DFT results

According to HSE06 on r2SCAN geometries, a Zn atom (bonded to 4 O; 3.93 Å from the defect) at an O vacancy (charge 0; the missing O was bonded to 2 In and 2 Zn; nearest metals Zn at 1.6 Å, Zn at 1.8 Å, In at 1.8 Å, In at 2.5 Å and Zn at 3.7 Å) in a-InGaZnO (In:Ga:Zn = 3:1:1) (remark: such values missed their lab check; a learned potential made the glass) has a nuclear quadrupole coupling constant C_Q of ⁶⁷Zn of 18.9 MHz.